{"formula": "p(2×2) asymmetric-dimer reconstruction of clean Si(100)", "case": "surface Si atom (bonded to H and 3 Si; 0.3 Å below the adsorbate-free surface's top heavy atom) beside reacted HF (split into F (on Si) and H (on Si)), coverage 0.85 per nm²", "xc": "r2SCAN ΔSCF on r2SCAN+rVV10 geometries", "remark": "other products may be lower", "E_B(Si 2p3/2) (adsorbate-free surface E_vac = 0, calibrated to one experimental line) [eV]": 104.31, "Si 2p3/2 relative binding energy (substrate line set to zero) [eV]": 0.07, "initial-state Si 2p3/2 chemical shift referenced to the substrate signal [eV]": -0.21, "final-state contribution to the Si 2p3/2 core-level shift relative to the substrate peak [eV]": 0.28}
{"formula": "SiO2 (amorphous, dried, strained and exposed Si, free OH: 1.4/nm²)", "case": "surface Si atom (bonded to 4 O, and to Cl of the adsorbate; 1.5 Å below the adsorbate-free surface's top heavy atom) beside intact adsorbed MoOCl4, coverage 0.69 per nm²", "xc": "PBEsol ΔSCF on r2SCAN+rVV10 geometries", "remark": "its lab check passed, but had no case like this; one small patch, and a learned potential made the glass; the surface is metastable, as it has a lower form; at best metastable, as a reacted form is lower", "E_B(Si 2p3/2) (adsorbate-free surface E_vac = 0, calibrated to one experimental line) [eV]": 109.40, "Si 2p3/2 relative binding energy (substrate line set to zero) [eV]": 0.82}